{"formula": "Cd2KRbAs2(11-20) slab", "sg": "P-3m1", "case": "film thickness 11.3 Å", "xc": "HISS", "computed Eg^dir [eV]": 1.321}
{"formula": "Pb2MgSSe2", "sg": "Imm2", "xc": "TASK", "computed Eg^dir [eV]": 2.179}
{"formula": "SnAg2CaS4(100) slab", "sg": "I-42m", "case": "film thickness 6.1 Å", "xc": "DFT-PBEsol", "computed Eg^dir [eV]": 1.437}
{"formula": "CdSnAsSb", "sg": "Cc", "case": "(010) surface, 4.5 Å film", "xc": "DFT-HSE06", "computed Eg^dir [eV]": 1.470}